First-principles data

r2SCAN run on Ba3Ni2O6 (I4/mmm) finished: heat of formation = -2.05 eV/atom
r2SCAN run on zirconium ruthenium silicide (Zr2Ru5Si3) (R-3m) finished: crystal density = 9.00 g/cm³, signed distance to the hull of all other phases (positive above) = 34 meV per atom, atomization energy per atom = 6.44 eV/atom
HSE06 run on strontium platinum boride (Sr2PtB10) (Pbam) finished: calculated energy gap = 0.00 eV
r2SCAN run on intermetallic Hf2NbFe8Al (P3m1) finished: largest local moment = 2.47 Bohr magnetons, net magnetization = 1.05 T, absolute DOS spin polarization at EF = 2 %, E(lowest non-FM order) − E(FM) = 27 meV per magnetic atom
r2SCAN run on niobium iron germanide (NbFe6Ge6) (P6/mmm), (10-11) face finished: specific surface energy = 1.36 J m-2
r2SCAN run on intermetallic Lu2Rh3Al9 (Cmcm) finished: crystal density = 6.62 g/cm³, signed distance to the hull of all other phases (positive above) = -86 meV per atom, atomization energy per atom = 4.96 eV/atom, D(EF) = 0.31 per eV per atom
r2SCAN run on NaGeN (P63mc) finished: heat of formation = -0.23 eV/atom
r2SCAN+rVV10 run on Li4B2O5 (Pca21) finished: cell volume per atom = 10.6 Å3/atom
r2SCAN run on Y4GeS3 (R-3m) finished: heat of formation = -1.98 eV/atom
r2SCAN+rVV10 run on cubic BaF2 (Fm-3m) finished: crystal density = 4.98 g/cm³, signed distance to the hull of all other phases (positive above) = -836 meV per atom, atomization energy per atom = 5.56 eV/atom [experiment: density = 4.89 g/cm³ (undoped), cohesive energy = 367.4 kcal/mol]
r2SCAN run on intermetallic MgTa3Ru4 (Pmmm) (remark: the magnetic order is undecided) finished: largest local moment = 0.10 Bohr magnetons, net magnetization = 0.01 T, absolute DOS spin polarization at EF = 11 %, E(lowest non-FM order) − E(FM) = 1 meV per magnetic atom
r2SCAN run on calcium gallium nitride (Ca5Ga2N4) (Cmce) finished: shear modulus = 51 GPa, elastic modulus (E) = 126 GPa
r2SCAN run on calcium platinum oxide (Ca2Pt3O8) (R-3m) finished: crystal density = 7.67 g/cm³, signed distance to the hull of all other phases (positive above) = -19 meV per atom, atomization energy per atom = 4.92 eV/atom
r2SCAN run on rock-salt MgSe (Fm-3m) finished: calculated energy gap = 2.47 eV [experiment: MgSe (zinc blende, F-43m): band gap = 4.05 eV (300 K)]
HSE06 run on lithium strontium arsenide (LiSrAs) (Pnma) finished: calculated energy gap = 1.71 eV
HSE06 run on bayerite Al(OH)3 (P21/c) finished: calculated min. direct gap = 7.59 eV
r2SCAN+U run on barium samarium cobalt oxide (BaSm2CoO5) (Immm) (remark: 4f moments left out) finished: largest local moment = 2.46 Bohr magnetons, net magnetization = 0.00 T, E(lowest non-FM order) − E(FM) = -54 meV per magnetic atom
HSE06, on optB86b-vdW's cells run on magnesium gallium telluride (Mg2Ga2Te5) (P-3m1) finished: ΔEg (HSE06) at 1% in-plane tensile strain = -85 meV
r2SCAN run on strontium aluminum phosphide (Sr3Al2P4) (C2/c) finished: heat of formation = -1.19 eV/atom
derived from the RPA on a second structure type (on r2SCAN's orbitals) run on MgPtSn (F-43m) finished: absolute value of ΔE_RPA relative to the PbFCl structure type = 134 meV per atom
HSE06 run on Ba2Ca2As2O (I4/mmm) finished: calculated min. direct gap = 1.08 eV
r2SCAN run on barium tungsten nitride (Ba3WN3) (P63/m) finished: heat of formation = -0.94 eV/atom
r2SCAN run on intermetallic V4Zn (I4/mmm), (001) face finished: specific surface energy = 1.83 J m-2
diffusion Monte Carlo on cohesion (with LDA's fixed nodes, against r2SCAN) run on lithium aluminum sulfide (LiAl5S8) (P-42m) finished: diffusion Monte Carlo correction to the cohesive energy = 0.05 eV/atom
r2SCAN+U run on barium manganese oxide (BaMn2O4) (P21/m) finished: heat of formation = -2.38 eV/atom
r2SCAN run on Sr6BiAl(BO3)6 (R-3) finished: crystal density = 4.68 g/cm³, signed distance to the hull of all other phases (positive above) = -11 meV per atom, atomization energy per atom = 6.21 eV/atom
r2SCAN run on ZnBeTe2 (I-42d) finished: B0 = 54 GPa
rev-vdW-DF2 run on C2Cl4F2 (C2/m) finished: cell volume per atom = 19.5 Å3/atom
r2SCAN+rVV10 run on Ag2SeO4 (Fddd) finished: shear modulus = 10 GPa, elastic modulus (E) = 30 GPa
r2SCAN run on ZnGa2SiAs4 (I-42m) finished: B0 = 75 GPa
r2SCAN run on intermetallic NbFe4Au (F-43m) finished: cell volume per atom = 13.5 Å3/atom
r2SCAN run on intermetallic Pd8In (I4/mmm), (411) face finished: specific surface energy = 1.63 J m-2